Calculated properties

Be2Fe on O-terminated diamond(111) / r2SCAN with HSE06 band edges (remark: this method failed its lab check) / Schottky barrier to the conduction band: 1.13 eV / Schottky barrier to the valence band: 4.17 eV
cubic MgAg(110) contact to orthorhombic BaTiO3(010) / r2SCAN+rVV10 with HSE06 band edges (remark: this method failed a lab check: a barrier's change between two metals on one substrate) / Schottky barrier to the conduction band: 0.12 eV / Schottky barrier to the valence band: 3.39 eV
GdSi/BP(110) stack / r2SCAN with HSE06 band edges (remark: this method failed a lab check: a barrier's change between two contacts on one III–V crystal; this method failed a lab check: a barrier's change between two nitrides or other such compounds on Si or Ge; 4f levels left out) / Schottky barrier to the conduction band: 1.38 eV / Schottky barrier to the valence band: 0.56 eV
Cu/Ga2AsP(110) stack / r2SCAN with HSE06 band edges (remark: this method failed a lab check: a barrier's change between two contacts on one III–V crystal; this method failed a lab check: a barrier's change between two nitrides or other such compounds on Si or Ge) / Schottky barrier to the conduction band: 1.00 eV / Schottky barrier to the valence band: 0.81 eV
VRh/β-Ga2O3(100) stack / r2SCAN with HSE06 band edges (remark: this method failed its lab check) / Schottky barrier to the conduction band: 0.44 eV / Schottky barrier to the valence band: 3.75 eV
YIr/ZnO(10-10) stack / r2SCAN with HSE06 band edges (remark: this method failed its lab check) / Schottky barrier to the conduction band: -0.06 eV / Schottky barrier to the valence band: 2.56 eV
P63/mmc Ti2AlC(0001) on C2/m In2Ge2O7(110) / r2SCAN+rVV10 with HSE06 band edges (remark: this method failed a lab check: a barrier's change between two metals on one substrate) / Schottky barrier to the conduction band: -0.37 eV / Schottky barrier to the valence band: 4.24 eV
tetragonal ZrSiS(001) contact to cubic Si(100) / r2SCAN+rVV10 with HSE06 band edges (remark: this method failed a lab check: a barrier's change between two metals on one substrate) / Schottky barrier to the conduction band: 0.61 eV / Schottky barrier to the valence band: 0.51 eV
ZrMo2/AlN(0001) stack / r2SCAN with HSE06 band edges (remark: this method failed its lab check) / Schottky barrier to the conduction band: 2.93 eV / Schottky barrier to the valence band: 2.68 eV
ScPd2Ga/Si(110) stack / r2SCAN with HSE06 band edges (remark: this method failed its lab check) / Schottky barrier to the conduction band: 0.54 eV / Schottky barrier to the valence band: 0.58 eV
Pd5In3/Si(111) stack / r2SCAN with HSE06 band edges (remark: this method failed its lab check) / Schottky barrier to the conduction band: 0.64 eV / Schottky barrier to the valence band: 0.47 eV
AuSn/SiGe(110) stack / r2SCAN with HSE06 band edges (remark: this method failed its lab check) / Schottky barrier to the conduction band: 0.82 eV / Schottky barrier to the valence band: 0.22 eV
P63/mmc Re(10-10) on Pnma Ca2Si(001) / r2SCAN+rVV10 with HSE06 band edges (remark: this method failed a lab check: a barrier's change between two metals on one substrate) / Schottky barrier to the conduction band: 0.62 eV / Schottky barrier to the valence band: 0.06 eV
tetragonal Ta3B2(100) contact to orthorhombic Ag2GeS3(110) / r2SCAN+rVV10 with HSE06 band edges (remark: this method failed a lab check: a barrier's change between two metals on one substrate) / Schottky barrier to the conduction band: 0.35 eV / Schottky barrier to the valence band: 1.27 eV
Cu(111) deposited on LaInO3(100) (orthorhombic perovskite structure) / r2SCAN+rVV10 with HSE06 band edges / Schottky barrier to the conduction band: 1.62 eV
Ru2Si on Si(110), with segregated Pt / r2SCAN with HSE06 band edges (remark: this method failed its lab check) / Schottky barrier to the conduction band: 0.73 eV / Schottky barrier to the valence band: 0.39 eV